DFT-PBE predicts that NaAlGe (space group P4/nmm, tetragonal) has an E_f of -0.20 eV atom⁻¹.

DFT (r2SCAN) predicts that K2BiFeO6 (space group Fm-3m, cubic) has an E_f of -1.21 eV atom⁻¹.

r2SCAN+rVV10 gives apatite-type Pb5V3O12Cl an E_f of -2.09 eV atom⁻¹.

DFT-PBE gives ZnMnO3 (space group R3c, rhombohedral) an E_f of -1.50 eV atom⁻¹.

DFT-PBEsol predicts that Ba3MnSbF5 (space group P4/nmm, tetragonal) has an E_f of -3.02 eV atom⁻¹.

r2SCAN+rVV10 gives Ca3Cu2O4Cl2 (space group I4/mmm, tetragonal) an E_f of -2.29 eV atom⁻¹.

DFT (r2SCAN) predicts that MnHfN2 (space group I41/amd) has an E_f of -1.33 eV atom⁻¹.

r2SCAN+rVV10 gives Mn(NH3)Se (space group P21/m, monoclinic) an E_f of -0.56 eV atom⁻¹.